With DFT-r2SCAN, we obtain for Ti₂NiGe₂ (titanium nickel germanide) in Pmc2₁ a density of 6.81 g/cm³, an energy above competing phases of 65 meV/atom, a cohesive energy of 5.01 eV/atom and a states at Fermi level of 0.22 per eV per atom.